Calculated properties

Within r2SCAN+rVV10 shifted to the HSE06 gap, YO(NO3) [Aem2] is found to have a lowest photon energy with direct absorption coefficient α_dir ≥ 10 μm⁻¹ of 6.23 eV.
RbHgRhF6 [P312] was studied in r2SCAN, where its principal EFG component Vzz at the Hg site equals 16.5 ×10²¹ V/m² and its EFG asymmetry (Hg) equals 0.00.
Within r2SCAN, a neutral lutetium vacancy in CaLu2O4 [Pnma] (Wyckoff 4c, x = 0.08, y = 0.25, z = 0.39, lutetium-rich) (remark: ends as Ca on Lu's site, 3.8 Å from a vacancy of Ca) is found to have a formation enthalpy of 11.76 eV.
Within HSE06, an yttrium vacancy in YWB4 [Pbam] is found to have a (2−/3−) triple acceptor level above the valence band of 0.40 eV and a (2−/3−) triple acceptor level below the conduction band of 0.03 eV.
orthorhombic La(CO3)(OH) [P212121] (at 300 kelvin) was studied in r2SCAN, where its percentage share of four-phonon interactions in the scattering of heat-conducting phonons equals 8 and its percentage of lattice thermal conductivity from wave-like tunnelling equals 13.
B on Mo's site in 2H-MoS2 [P63/mmc] was studied in DD-RSH-CAM (remark: further charges may be stable), where its acceptor ionization energy (0/−) equals 0.35 eV and its (0/−) acceptor level below the conduction band equals 0.99 eV.
The 193Ir Mössbauer spectrum of Fe4Ir [I4/m] was studied in r2SCAN, where its Ir quadrupole splitting equals 0.45 mm/s, its principal EFG component Vzz at the Ir site equals 2.90 ×10²¹ V/m² and its EFG asymmetry (Ir) equals 0.00.
Hf3Zr3CrBi2 [P-62m] was studied in r2SCAN + spin-orbit coupling, where its magnetocrystalline anisotropy constant equals 0.091 MJ/m³ and its MAE equals 0.11 meV per magnetic atom.
The 197Au Mössbauer spectrum of Rb3KAu2As2 [Pm] was studied in r2SCAN+rVV10, where its Au quadrupole splitting equals -5.48 mm/s, its principal EFG component Vzz at the Au site equals -51.6 ×10²¹ V/m² and its EFG asymmetry (Au) equals 0.09.
Within r2SCAN, Ti2AuZn [P4/mmm] is found to have a principal EFG component Vzz at the Au site of -24.9 ×10²¹ V/m² and an EFG asymmetry (Au) of 0.00.
Within r2SCAN, La2Pd2Au [Cmmm] is found to have a principal EFG component Vzz at the Au site of -29.5 ×10²¹ V/m², an EFG asymmetry (Au) of 0.08, an abs(CQ) for Au of 390 MHz and an Au NQR frequency ν_NQR (highest line) of 195 MHz.
Within r2SCAN+rVV10, the 197Au Mössbauer spectrum of Au2Bi2Sb [R-3m] is found to have an Au quadrupole splitting of 0.45 mm/s, a principal EFG component Vzz at the Au site of 4.26 ×10²¹ V/m² and an EFG asymmetry (Au) of 0.00.